{"formula": "TlAcGeS4", "sg": "P21/m", "xc": "r2SCAN+rVV10 shifted to the HSE06 gap", "direct absorption edge (α = 1 μm⁻¹) [eV]": 3.44, "computed absorption threshold measured from the band-gap energy [eV]": 0.49, "direct absorption edge (α = 10 μm⁻¹) [eV]": 3.97, "coefficient of direct absorption for 589 nm light [per μm]": 0.00, "theoretical maximum power conversion efficiency of a 0.5 μm thick solar cell from direct absorption [%]": 1.5}
{"formula": "KPb2InCl6", "sg": "No. 146", "xc": "r2SCAN shifted to the HSE06 gap + spin-orbit coupling", "direct absorption edge (α = 1 μm⁻¹) [eV]": 3.16, "computed absorption threshold measured from the band-gap energy [eV]": 0.25, "direct absorption edge (α = 10 μm⁻¹) [eV]": 3.83, "coefficient of direct absorption for 589 nm light [per μm]": 0.00, "theoretical maximum power conversion efficiency of a 0.5 μm thick solar cell from direct absorption [%]": 2.8}
{"formula": "NpH2F4", "sg": "No. 10", "xc": "r2SCAN+rVV10 shifted to the HSE06 gap", "direct absorption edge (α = 1 μm⁻¹) [eV]": 3.81, "computed absorption threshold measured from the band-gap energy [eV]": 0.29, "direct absorption edge (α = 10 μm⁻¹) [eV]": 4.11, "coefficient of direct absorption for 589 nm light [per μm]": 0.00, "theoretical maximum power conversion efficiency of a 0.5 μm thick solar cell from direct absorption [%]": 0.4}
{"formula": "C12H28N2O4Pd", "sg": "No. 2", "xc": "r2SCAN+rVV10 shifted to the HSE06 gap", "direct absorption edge (α = 1 μm⁻¹) [eV]": 5.09, "computed absorption threshold measured from the band-gap energy [eV]": 0.30, "direct absorption edge (α = 10 μm⁻¹) [eV]": 5.43, "coefficient of direct absorption for 589 nm light [per μm]": 0.00, "theoretical maximum power conversion efficiency of a 0.5 μm thick solar cell from direct absorption [%]": 0.0}